DFT results

## Te2O3F2 [P-1]
r2SCAN+rVV10 results
modulus of rigidity: 25 GPa
Young's modulus of elasticity: 60 GPa